First-principles data

| crystal | case | theory | remark | Eem^vert (h⁺ capture, initial q = +1) [eV] | E_opt (vertical), hole photoionization to the valence band from charge +2 [eV] |
|---|---|---|---|---|---|
| m-HfO2 | O monovacancy paired with a C dopant on an O site, O sites with 4 Hf ligands, mean bond length 2.20 Å, and 3 Hf ligands, mean bond length 2.08 Å, net spin moment 0 μB when the charge is +2 and 1 μB when it is +1, metastable geometry at charge +2 | DD-r²SCAN | one charge is never the lowest (negative U); a lower electronic state was found; the host also self-traps holes; such values missed their lab check | 0.65 | 5.61 |